DFT results

| crystal | space group | system | theory | lattice thermal conductivity along c at 600 K by the Boltzmann equation in HSE06 [W/(m K)] |
|---|---|---|---|---|
| cubic calcium yttrium oxide CaY₂O₄ | Fd3̄m | temperature: 600 | hybrid DFT (HSE06) | 7.49 |
| Sr5P8 | C2/m | temperature: 600 | hybrid DFT (HSE06) | 1.17 |